triclinic C11H14ClNO3S (P-1, triclinic); r²SCAN+rVV10; quadrupole coupling size (S): 9.03 MHz; highest NQR line (S): 4.53 MHz; field gradient Vzz (Cl): 36.0 ×10²¹ V/m²; field gradient's asymmetry (Cl): 0.17; quadrupole coupling size (Cl): 71.1 MHz; highest NQR line (Cl): 35.7 MHz
monoclinic Rb2H2Te (C2/c, monoclinic); r²SCAN+rVV10; distance to the next valence band: 0.00 eV
orthorhombic GdTi2O5 (Pbam, orthorhombic); r²SCAN+U; elastic constant (C44): 80.9 GPa; elastic constant (C55): 79.2 GPa; elastic constant (C66): 70.9 GPa
tetragonal Sr2Ag3In4Sn (P-4m2, tetragonal); r2SCAN meta-GGA; calculated band gap with spin-orbit coupling: 0.00 eV
hexagonal CaY2Cu6 (P6/mmm, hexagonal); r2SCAN meta-GGA; plasma frequency: 4.44 eV; rms Fermi velocity: 4.81 ×10⁵ m/s; resistivity times mean free path: 13.5 ×10⁻¹⁶ Ω m²; lowest plasma frequency: 4.13 eV; highest plasma frequency: 4.59 eV; resistivity times mean free path along best axis: 13.4 ×10⁻¹⁶ Ω m²
Ag4ScF7 (C2/m); r2SCAN meta-GGA; electron effective mass: 0.59 m_e
monoclinic Cs2CeAg2Te4 (C2/m, monoclinic); r²SCAN+rVV10; electron density of states mass: 24 m_e; effective density of conduction states at 300 K: 2.9e+21 per cm³; distance to the next conduction band: 0.01 eV; hole mass: 1.1 m_e; hole density of states mass: 3.2 m_e; effective density of valence states at 300 K: 1.4e+20 per cm³
monoclinic Pb2MgSnCl8 (P2/m, monoclinic); r²SCAN shifted to the HSE06 gap+SOC; refractive index at long wavelengths: 2.04; electronic permittivity: 4.15; refractive index at 589 nm: 2.13; birefringence at long wavelengths: 0.046; birefringence at 589 nm: 0.042; Abbe number: 15
triclinic AgSeO3 (P-1, triclinic); r²SCAN+rVV10; electrons per atom (filled shells, Ag 4d): 9.5; band centre from the valence band top (filled shells, Ag 4d): -2.81 eV; electrons per atom (filled shells, Se 4p): 2.1; band centre from the valence band top (filled shells, Se 4p): -5.12 eV; electrons per atom (filled shells, O 2p): 4.9; band centre from the valence band top (filled shells, O 2p): -3.34 eV
Cu6InSn (Pmm2); r2SCAN meta-GGA; volume: 13.9 Å³/atom
monoclinic W2Mo (C2/m, monoclinic); r2SCAN meta-GGA; volume: 15.8 Å³/atom
tetragonal MgPt9Al2 (P4/mmm, tetragonal); r2SCAN meta-GGA; electrons per atom (filled shells, Pt 5d): 9.0; band centre from the Fermi level (filled shells, Pt 5d): -3.51 eV; electrons per atom (filled shells, Al 3p): 2.1; band centre from the Fermi level (filled shells, Al 3p): -5.05 eV